Computed values

crystal	case	theory	remark	areal density of contacts from the film's Al to the electrode's C [per nm²]	shortest length of contacts from the film's Al to the electrode's C [Å]	mean length of contacts from the film's Al to the electrode's C [Å]	areal density of contacts from the film's Y to the electrode's C [per nm²]	shortest length of contacts from the film's Y to the electrode's C [Å]	mean length of contacts from the film's Y to the electrode's C [Å]
short-circuited TaC(111)/Al0.75Y0.25N(0001)/TaC(111) capacitor with a wurtzite film and C-terminated electrodes	8 cation planes thick, ordered alloy with zigzag chains of the rarer cation, rock-salt TaC strained to fit the film, abrupt single-domain model, at the interface that the polarization points toward	r2SCAN+rVV10	not checked against measurements; the electrode is strained by up to 6.2%	8.1	2.04	2.05	2.7	2.32	2.32